{"formula": "Cs4Ca2Te3S", "sg": "Cm", "case": "+4.5% shear strain between [001] and [010]", "xc": "HSE06", "calculated VBM–CBM gap [eV]": 2.99}
{"formula": "V2Co intermetallic", "sg": "I4/mcm, #140", "xc": "r2SCAN", "average DOS within approximately ±0.4 eV of the Fermi level [states/eV per atom]": 1.094}
{"formula": "calcium yttrium tin oxide CaY2SnO6", "sg": "R3, #146", "case": "+3% biaxial strain in the (10-10) plane", "xc": "evGW0@r2SCAN", "calculated min. direct gap [eV]": 5.665}
{"formula": "Mn2Hg2S3Te", "sg": "Pm, #6", "case": "on the lattice of Pb2Mn2S3Te", "xc": "PBEsol", "net spin moment [μ_B/atom]": 0.00}
{"formula": "Fe3Sn2Pb intermetallic", "sg": "Amm2, #38", "xc": "r2SCAN", "mean atomic volume [Å^3/atom]": 19.1}
{"formula": "Sc4SrBaS4Se4", "sg": "C222, #21", "xc": "r2SCAN", "remark": "doubtful: the cell and its end members may not have kept one structure", "BaSc2S2Se2–SrSc2S2Se2 mixing energy (Cccm endmembers as reference) [meV atom⁻¹]": 1.724}
{"formula": "HfSi3CGe3", "sg": "R3m, #160", "xc": "r2SCAN", "lowest Γ-point phonon frequency excluding acoustic modes (imaginary reported as negative) [1/cm]": 55.35}
{"formula": "CrRu2", "sg": "I4/mmm", "xc": "r2SCAN", "average DOS within approximately ±0.4 eV of the Fermi level [states/eV per atom]": 1.234, "maximum zone-centre vibrational frequency of the computational cell [1/cm]": 274.2}
{"formula": "BiSbSe3", "sg": "Pmn21, #31", "xc": "LDA", "formation enthalpy [eV/atom]": -0.32}
{"formula": "beryllium lithium vanadium oxide BeLiVO4", "sg": "I-4, #82", "xc": "SevenNet-l3i5 (machine-learned potential)", "remark": "without LO-TO splitting", "maximum zone-center phonon frequency (no LO-TO splitting) [1/cm]": 823}
{"formula": "Cd2SnSe3S", "sg": "Cm", "xc": "r2SCAN", "static relative permittivity": 9.4}
{"formula": "Be2Cd2STe3", "sg": "P3m1, #156", "xc": "r2SCAN+SOC", "CBM effective mass [m0]": 0.21}
{"formula": "titanium gallium germanide Ti2GaGe3", "sg": "Amm2, #38", "case": "+2.4% biaxial strain in the (001) plane", "xc": "HSE06", "calculated VBM–CBM gap [eV]": 0.00}
{"formula": "LaScRu", "sg": "P4/nmm", "xc": "PBEsol", "bulk modulus B [GPa]": 81}
{"formula": "Rh2TiHfBa2As4", "sg": "C222, #21", "case": "on the lattice of Ba2HfTiRh2P4", "xc": "PET-OMAD-S (machine-learned potential)", "remark": "without LO-TO splitting", "maximum zone-center phonon frequency (no LO-TO splitting) [1/cm]": 310}
{"formula": "RbTlGeCl5Br", "sg": "Imm2", "xc": "PBEsol", "mean atomic volume [Å^3/atom]": 26.8}
{"formula": "MnSn4 intermetallic", "sg": "Fmmm, #69", "xc": "HSE06", "average DOS within approximately ±0.4 eV of the Fermi level [states/eV per atom]": 0.451, "maximum spin magnetic moment on a single atom [μ_B]": 4.180}
{"formula": "strontium bismuth oxide SrBi2O4", "sg": "R-3m, #166", "xc": "rVV10", "mean atomic volume [Å^3/atom]": 19.8}
{"formula": "ZnLi2GeSe4", "sg": "I-42m, #121", "xc": "r2SCAN", "lowest Γ-point phonon frequency excluding acoustic modes (imaginary reported as negative) [1/cm]": 73.27, "⟨ε∞⟩": 5.578, "n_avg (long-wavelength limit, mean over directions)": 2.362}
{"formula": "TaLaN2Se", "sg": "P4mm, #99", "xc": "r2SCAN", "lowest Γ-point phonon frequency excluding acoustic modes (imaginary reported as negative) [1/cm]": 87.40, "average lattice thermal conductivity at 300 K [W/m·K]": 10.67, "κph(300 K) perpendicular to the c axis [W/m·K]": 13.92, "phonon thermal conductivity along the c-axis at 300 K [W/m·K]": 4.159, "average lattice thermal conductivity of the isotopically pure crystal at 300 K [W/m·K]": 10.80}
{"formula": "Sc3Ge", "sg": "Pm-3m", "xc": "r2SCAN", "formation enthalpy [eV/atom]": -0.41}
{"formula": "magnesium thallium fluoride MgTlF3", "sg": "Pm-3m, #221", "xc": "HSE06+BSE", "index of refraction at 589 nm (excitons included)": 1.975}
{"formula": "GeO2", "sg": "P21/c, #14", "xc": "r2SCAN", "lattice parameter a [Å]": 8.683, "lattice parameter b [Å]": 5.011, "lattice parameter c [Å]": 10.10, "crystal density [g/cc]": 3.860, "avg. NN distance rNN [Å]": 1.742, "β (conventional cell) [degrees]": 125.0, "experiment": "GeO2 (α, tetragonal, P42/mnm): density 6.239 g/cm³ (293 K)"}
{"formula": "ThSe2Cl2", "sg": "C2/m, #12", "case": "+3% biaxial strain in the (001) plane", "xc": "r2SCAN+D3(BJ)", "strain energy [meV atom⁻¹]": 10.68, "direction-averaged in-plane stress σip (positive for tension) [GPa]": 1.874}